First-principles data

With hybrid DFT (HSE06), we obtain for a neutral Zr vacancy in a sheet of HfZrS2Te2 (36-atom cell) a maximum local spin moment of 0.566 μ_B.

With DFT (r2SCAN), we obtain for a (100) film of Fe4Pt2Pd2Ni (about 11 Å thick (on the ordered crystal's own axes), with Ag for the outermost Pd) a maximum local spin moment of 3.185 μ_B.

Calculations on CuAg$_{3}$F$_{8}$ in R$\bar{3}$m, #166 with DFT-PBEsol yield a maximum local spin moment of 0.709 μ_B.

Calculations on a neutral Sn vacancy in SnZnSc$_{2}$N$_{4}$ in Pm, #6 (simulation box of 32 atoms) with DFT (r2SCAN) yield a maximum local spin moment of 0.678 μ_B.